Computed values

r2SCAN+SOC run on Ta₄W₂Ti₃ (P3̄m1) finished: density of states N(E) averaged over approximately EF ± 0.2 eV = 1.378 states/eV per atom